Simulation summary

the gas-phase protolysis Ir(cod)Cp + HCOOH → Ir(HCOO)(cod) + CpH, cod: 1,5-cyclooctadiene by transition-state theory with Eckart tunneling on ωB97M-V//ωB97X-D3(BJ) (remark: this method missed its lab check on rates; part of the path wasn't followed, so the barrier may be higher) → log10 of the per-collision reaction probability at 100 °C in the high-pressure limit -21.0, log10 of the per-collision reaction probability at 200 °C in the high-pressure limit -17.9, log10 of the per-collision reaction probability at 300 °C in the high-pressure limit -15.9, log10 of the per-collision reaction probability at 400 °C in the high-pressure limit -14.4
GaN in the flat-layer P6_3/mmc-type hexagonal structure (planarity imposed), with Ca on 16.7% and Si on 16.7% of cation sites, clamped to the wurtzite phase's (0001) plane at +2% biaxial strain, one quasi-random Ga32Ca8Si8N48 cell by r²SCAN+rVV10 (remark: not checked against measurements) → relative energy (wurtzite film = 0) 428.4 meV per formula unit